Calculated properties

With ωB97M(2) with measured sublimation enthalpies and rev-vdW-DF2's formation energy of the solid, we obtain for the reaction IrH(PF3)4(g) + SiH2Cl2(g) → IrSi(s) + 4 PF3(g) + 1/2 H2(g) + 2 HCl(g) (remark: the same calculation in ωB97M-V missed its lab check) a 298 K reaction enthalpy of 3.13 eV.
With rev-vdW-DF2, we obtain for the reaction CH3C* → CH2C* + H* on W(110) (remark: not checked against measurements) a reaction energy at infinite separation of the adsorbed species of -0.08 eV.
With r²SCAN+rVV10//rev-vdW-DF2, we obtain for Si-terminated NiSi2(111) with an adlayer of F atoms (1.15 nm² cell) (remark: not checked against measurements; the surface itself rearranges; at best metastable in rev-vdW-DF2; may be far too high, as forms that rebuild the surface were set aside) a mean reaction energy per adsorbate for forming the adlayer from F2(g), at 15.6 nm⁻² of -4.05 eV.
With HSE06 ΔSCF on r²SCAN+rVV10 geometries, we obtain for a surface Al atom (bonded to 4 N; 2.6 Å below the surface's top heavy atom; one of 6 alike) of AlN(10-10) surface with every topmost Al capped by one OH and every topmost N by one H (remark: its lab check passed, but had no case like this; the surface is metastable, as it has a lower form) an Al 2p3/2 BE shift from the substrate signal of 0.19 eV.
Calculations on L12 TaIr3 (Pm-3m) (r2SCAN structure) with LAK yield a ballistic-limit conductance per cross-sectional area, current crossing the (001) plane of 0.529 ×10¹⁵ S/m², a ballistic-limit conductance per cross-sectional area, current crossing the (110) plane of 0.502 ×10¹⁵ S/m² and a ballistic-limit conductance per cross-sectional area, current crossing the (111) plane of 0.512 ×10¹⁵ S/m².
Calculations on a free-standing 0.84 nm thick (10-10) film of MoP (P-6m2) (6 atomic layers, unlike faces with the top one P-terminated, with 9.7 H atoms/nm² adsorbed in an ordered layer on the top face, 300 K, current along [0001]) with PBEsol + non-self-consistent spin-orbit coupling on rescaled r²SCAN geometries (remark: not checked against measurements) yield a Sharvin conductance per width GSh/W at a Fermi-level offset of -0.2 eV of 6.89 G₀/nm, a Sharvin conductance per width GSh/W at a Fermi-level offset of -0.1 eV of 8.00 G₀/nm, a Sharvin conductance per width GSh/W at a Fermi-level offset of +0.1 eV of 7.31 G₀/nm and a Sharvin conductance per width GSh/W at a Fermi-level offset of +0.2 eV of 6.13 G₀/nm.
Calculations on the reaction Zr(NMe2)4 → ZrC8H24N4(H)* (in which the surface's O-H bond parts, with what it took from the surface in brackets; Zr(NMe2)4 = tetrakis(dimethylamido)zirconium) on amorphous HfO2 with 6.7 OH per 100 Å² of surface (1.19 nm² cell) with rev-vdW-DF2//r²SCAN+rVV10 (remark: r2SCAN+rVV10 missed its lab check on barriers; from a constrained structure, not a true saddle; one patch of a glass that a learned potential made) yield an ETS − E(separated reactants) of -1.87 eV.
Calculations on the gas-phase reaction BiPh3 → BiPh2 + Ph with CCSD(T)//PBE0-D3(BJ) (remark: not checked against measurements) yield a reaction enthalpy for bond cleavage at 298 K of 261.4 kJ mol⁻¹.
Calculations on Ir(cyclo[CH2CH2CHCHCH2CHCHCH])* dissociation on Al/Ir-terminated IrAl(110) (yielding Ir* + cyclo[CH2CH2CHCHCH2CHCHCH]*) with harmonic transition-state theory on RPBE//rev-vdW-DF2 yield a log10 of the forward rate constant in s⁻¹ at 200 °C of -15.9, a log10 of the forward rate constant in s⁻¹ at 300 °C of -10.7, a log10 of the forward rate constant in s⁻¹ at 400 °C of -7.1 and a log10 kb (s⁻¹ per site, unit coverages) at 300 °C of 5.0.
Calculations on an O atom (bonded to 3 In at 2.04 to 2.09 Å) in amorphous indium gallium zinc oxide with an atomic ratio of In:Ga:Zn = 1:1:2 (defect-free, quenched sample 5) with r²SCAN with semicore states (remark: such values missed their lab check; a learned potential made the glass) yield a ¹⁷O quadrupolar coupling constant C_Q of 6.10 MHz.
Calculations on the gas-phase reaction Ca(iPr-amd)2 + H2O → Ca(OH)(iPr-amd) + HiPr-amd (iPr-amd: N,N'-diisopropylacetamidinato) with transition-state theory on PBE0-D3(BJ) (remark: not checked against measurements; the saddle lies below the separated products; the reactants first form a complex; the barrier from the reactants' complex may be much higher) yield a decadic logarithm of the rate per molecule (s⁻¹) at T = 200 °C with 100 Pa of the co-reactant of 4.8, a decadic logarithm of the rate per molecule (s⁻¹) at T = 300 °C with 100 Pa of the co-reactant of 5.6 and a decadic logarithm of the rate per molecule (s⁻¹) at T = 400 °C with 100 Pa of the co-reactant of 6.2.
Calculations on SiH2Cl2* → SiH2Cl* + Cl* on Si-terminated HfSi(210) (b < c < a) with optB88-vdW//rev-vdW-DF2 (remark: the same calculation in rev-vdW-DF2 missed its lab check; it probably has a faster way to split) yield an Ea from the adsorbed reactant of 0.23 eV and an apparent activation barrier, referenced to the gas-phase reactant of -1.47 eV.
Calculations on gaseous BCl2(OtBu) (name: (tert-butoxy)dichloroborane) with ωB97M-V//ωB97X-D3(BJ) (remark: not checked against measurements; the ion is at best metastable; a dipole-bound anion wouldn't show in this basis) yield an adiabatic electron affinity of -0.39 eV.
Calculations on the reaction CHCHCO* + O* → CCHCO* + OH* on the Rh(111) surface with RPBE//rev-vdW-DF2 (remark: not checked against measurements) yield a reaction energy at infinite separation of the adsorbed species of 0.31 eV.
With HSE06 on r²SCAN geometries, we obtain for a Ga atom (neighbours O at 1.88, 1.89, 1.97 and 2.02 Å; H at 1.68 Å; nearest metal Ga at 2.96 Å; 1.68 Å from the defect) at an O vacancy holding two H (charge +1; as two H on metals; the missing O was bonded to 1 In and 3 Ga; nearest metals Ga at 2.1 Å, Ga at 2.3 Å, In at 2.3 Å, Ga at 2.9 Å and In at 3.6 Å) in amorphous InGaO_x (In/Ga = 1/5) (remark: a learned potential made the glass; the structure isn't a minimum in HSE06; this method's Ga and In couplings were 30 to 70% too small in two measured radicals; the isotropic part lacks core polarization; this form is never the stable one in HSE06) a Ga-69 isotropic HFCC of 27.0 MHz, a ⁶⁹Ga principal hyperfine coupling (smallest in magnitude) of 23.0 MHz, a ⁶⁹Ga hyperfine coupling Ayy (intermediate-magnitude principal value) of 24.4 MHz and a ⁶⁹Ga hyperfine tensor eigenvalue of greatest magnitude of 33.6 MHz.
With rev-vdW-DF2//r²SCAN+rVV10, we obtain for SnCl4 adsorbed on bare Ge(100), with buckled dimers (p(2×2)) (coverage 0.78 per nm², reacted: split into SnCl3 (on Ge) and Cl (on Ge), 1 Sn-Cl bond opened) (remark: the same calculation in r2SCAN+rVV10 missed its lab check; other products may be lower) a reactive chemisorption energy, gas-phase reference (negative = exothermic) of -2.88 eV.
With LAK on r²SCAN geometries, we obtain for a Ga atom (bonded to 4 O; 3.02 Å from the defect) at an O vacancy (charge +2; the missing O was bonded to 1 In, 1 Ga and 2 Zn; nearest metals Zn at 2.2 Å, Zn at 2.4 Å, In at 2.4 Å, Ga at 3.0 Å and In at 3.6 Å) in InGaZnO4 with an amorphous structure (remark: such values missed their lab check; a learned potential made the glass; includes a lasting rearrangement of the glass) a nuclear quadrupole coupling constant C_Q of ⁷¹Ga of 33.1 MHz.
Calculations on the gas-phase ion-pair formation e⁻ + AlH2(NMe3) → AlH(NMe3)⁺ + H⁻ + e⁻ with B2GP-PLYP-D3(BJ)//ωB97X-D3(BJ) (remark: not checked against measurements) yield a thermochemical threshold Eth(0 K) of 8.09 eV.
Calculations on a lutetium-on-aluminum antisite defect in Al2Lu (Fd-3m) with PBEsol + dilute-defect thermodynamics (remark: not checked against measurements) yield an effective defect formation energy in the stoichiometric compound at low temperature of 1.53 eV.
With r²SCAN, we obtain for a Ga atom (neighbours O at 1.82, 1.87 and 1.89 Å; H at 1.58 Å; nearest metal Zn at 2.86 Å; 1.58 Å from the defect) at an O vacancy holding one H (charge 0; as H on metal; the missing O was bonded to 2 Ga and 1 Zn; nearest metals Ga at 1.6 Å, Zn at 2.1 Å, Ga at 2.3 Å, Ga at 3.1 Å and Zn at 3.1 Å) in amorphous indium gallium zinc oxide with an atomic ratio of In:Ga:Zn = 1:2:1 (remark: a learned potential made the glass; this form is never the stable one in HSE06) an atomic s spin population ρs in the PAW sphere of 0.003 electrons, a p contribution to the atom's net spin in its projector augmented-wave (PAW) sphere of 0.009 electrons and a local d spin magnetization in the PAW sphere of 0.001 electrons.
With CCSD(T)//ωB97X-D3(BJ), we obtain for Br atom elimination from RuOBr3 upon gas-phase electron capture to leave the RuOBr2⁻ anion (remark: not checked against measurements; some of this molecule's thresholds have a large triples correction) a thermochemical threshold Eth(0 K) of -1.19 eV.
With r²SCAN-D4//ωB97X-D3(BJ), we obtain for the reactant complex of the gas-phase oxidative addition RuCl4 + NH3 → RuH(NH2)Cl4 (singlet) (remark: not checked against measurements; a ground state's spin is unsure) an enthalpy change from the free reactants at 298 K of -107.0 kJ mol⁻¹.
With r²SCAN+rVV10, we obtain for a free-standing (111) film of 5 cation layers cut from polar orthorhombic (Pca21) Hf0.5Zr0.5O2 (polar axis c, Hf and Zr in alternate planes, with 1 × (O²⁻ added on the positive face and O²⁻ taken off on the negative face) per 45 Å² cell) (remark: the same calculation in HSE06 missed its lab check; it may have no barrier to the lower form; only metastable; the k-mesh can miss a band edge) an ionization energy (IE) from the bulk VBM at the face with positive polarization charge of 8.59 eV and an ionisation energy from the bulk band edge (polarisation's negative face) of 5.64 eV.
Calculations on a Ga atom (neighbours O at 1.87, 1.88, 1.90, 1.96 and 2.12 Å; nearest metal Ga at 2.93 Å; 2.51 Å from the defect) at interstitial H (charge 0; as H on metal; nearest metals Ga at 2.1 Å, Ga at 2.5 Å, In at 2.5 Å, Ga at 2.6 Å and Ga at 3.1 Å) in amorphous InGaO_x (In/Ga = 1/2) with HSE06 on r²SCAN geometries (remark: a learned potential made the glass; this form is never the stable one in HSE06) yield an atomic s spin population ρs in the PAW sphere of -0.002 electrons, a p contribution to the atom's net spin in its projector augmented-wave (PAW) sphere of -0.002 electrons and a local d spin magnetization in the PAW sphere of 0.001 electrons.
With HSE, we obtain for substitutional cobalt on the silicon site in zinc-blende SiGe (an ordered alloy, in its lowest form at each charge) (remark: not checked against measurements) a P_min (q = 0), lowest principal value of the elastic dipole tensor Pij (P > 0 for expansion) of -2.5 eV, a P2 (q = 0), elastic dipole tensor eigenvalue with P1 ≤ P2 ≤ P3 (positive for expansion) of -2.5 eV and a largest principal value of the elastic dipole tensor in charge state 0 (positive for lattice expansion) of 4.9 eV.
With CCSD(T)//ωB97X-D3(BJ), we obtain for the splitting of a free MoOBr molecule into neutral MoO and Br fragments (remark: not checked against measurements; some of this molecule's thresholds have a large triples correction) a 0 K bond dissociation energy of 4.12 eV.
Calculations on LaAlO3 with the perovskite structure (stress-free, space group Imma, pseudocubic axes a ≤ b ≤ c) with PBEsol on r²SCAN+rVV10 geometries (remark: not checked against measurements; its symmetry isn't settled) yield a mean Born dynamical charge of lanthanum in the a direction of 4.37 e, a mean La BEC along b of 4.48 e, a mean lanthanum Born dynamical charge along c of 4.48 e, a mean Born dynamical charge of aluminum in the a direction of 2.92 e, a mean Al BEC along b of 2.91 e and a mean aluminum Born dynamical charge along c of 2.91 e.
With RPBE ΔSCF on r²SCAN+rVV10 geometries, we obtain for a B atom (bonded to 3 F, and to O of the surface) of intact adsorbed BF3 on TiN(111) slab capped by a complete O plane in place of the next N plane, with one O–H bond per three capping O atoms (coverage 1.08 per nm²) (remark: not checked against measurements; an idealized termination) a work-function-corrected B 1s binding energy shift vs. B with 3 bonded F neighbours in BF3 vapour (Φ of the adsorbate-free surface added) of -5.25 eV.
With r²SCAN, we obtain for the H interstitial at the (112)[1-10] symmetric tilt GB of θ-CuAl2 (1.21 solute atoms per nm²) (remark: not checked against measurements; may include another fault beside the boundary; a lower structure may exist) a segregation energy from the same sort of site in bulk CuAl2 (negative if bound) at the most stable site of -0.12 eV.
Calculations on the reaction Si-O + H2 → Si-H + H-O of one molecule with one Si-O bond in amorphous-phase SiO2 (lowest found in a search over such bonds) with PBE0-D3(BJ) on r²SCAN+rVV10 geometries (remark: barely checked against measurements; a learned potential made the glass; probably about 0.2 eV too low, to judge by coupled cluster on molecules) yield a transition state energy ETS (referenced to the free gas and pristine glass) of 1.93 eV.
Calculations on the CH3N(CH)CH* fragmentation step giving CH3NCH* + CH* on an Mo(110) slab with optB88-vdW//rev-vdW-DF2 (remark: not checked against measurements) yield a reaction energy at infinite separation of the adsorbed species of -1.60 eV.
With HSE, we obtain for a Ge atom (bonded to 4 O at 1.74 to 1.77 Å; 5.0 Å into the amorphous GeO2 from the interface) in a stack of GeO2/Ge(111) (remark: one small model of the interface) a ground-state intrinsic atomic orbital (IAO) charge on the germanium atom of 1.67 e.